Simulation summary

formula	symmetry	method	G-modulus [GPa]	modulus of elasticity [GPa]
AuScO<sub>2</sub>	R-3m	r2SCAN+rVV10	43	118
V2GeC	P63/mmc	r2SCAN meta-GGA	108	273